First-principles data

According to DFT-HSE06, KLaO2 in P63/mmc has a calculated least direct gap of 5.28 eV and a calculated band gap with spin-orbit coupling of 5.21 eV. According to r²SCAN+rVV10, hexagonal Co(0001) on top of B3 AlSb(111)B, coincidence cell 2 has a shortest distance across of 2.40 Å and an interface dipole of -0.140 eV. At the r²SCAN+rVV10 with HSE06 band edges level, an orthorhombic HfSi(210)/hexagonal AlN(11-20) stack (remark: this method failed a lab check: a barrier's change between two metals on one substrate) shows an electron barrier of 2.52 eV and a hole barrier of 3.12 eV. At the r²SCAN+rVV10 level, P63/mmc Ru(10-10) on P63/mmc BN(0001) (remark: this method failed a lab check: work of separation) shows a work of separation of 0.587 J/m². At the r²SCAN+rVV10 level, the Mo(110)/La-terminated La2SiO5(010) interface shows a spacing of 1.91 Å. At the r²SCAN+rVV10 level, I-42d AgAlTe2(103) on Pnma Zr3N4(100) shows a work of separation of 1.33 J/m², a shortest distance across of 1.84 Å and an interface dipole of 1.93 eV. According to r²SCAN+rVV10, Imma Zn2SnO4(001) [spinel (100)] on C2/m Ga2O3(100) has a work of separation of 2.14 J/m², a shortest distance across of 1.92 Å and an interface dipole of -0.163 eV. According to HSE06 with r²SCAN's spin-orbit shift, WSSe on WS2 has a calculated lower sheet's gap of 2.04 eV and a calculated upper sheet's gap of 1.90 eV. At the DFT-HSE06 level, WSrBa2O6 in C2/m shows a calculated band gap of 4.3 eV. According to r²SCAN+rVV10, the W(110)/TiC(110) interface has a spacing of 1.49 Å. According to r²SCAN+rVV10 with HSE06 band edges, cubic GaAs(111)A with a trigonal MgI2(0001) overlayer, coincidence cell 2 has a valence offset (film less substrate) of -2.49 eV and a conduction offset (film less substrate) of 0.338 eV. According to r²SCAN+rVV10 with HSE06 band edges, a Pb(111) contact to ML PtS2 (remark: this method failed a lab check: a barrier's change between two contacts, against spectra) has an electron barrier of 0.790 eV and a hole barrier of 1.86 eV.